Calculations on NiPdCoFe (Pmmm, No. 47) with EAM (force field) yield a bulk modulus of 155 GPa.
With PET-OMAD-S (machine-learned potential), we obtain for pyrite PtP2 a bulk modulus of 171 GPa.